Calculated properties

Task: estimate the DFT (r2SCAN) result for SrBe$_2$N$_2$ in I4/mcm, tetragonal.
Answer: in-plane (ab) hole effective mass 1.7 m0 and hole effective mass along c 13 m0

Task: estimate the DFT (r2SCAN) result for NaHg2AlF8 in C2/m.
Answer: hole effective mass along c 2.8 m0 and b-axis hole effective mass 3.3 m0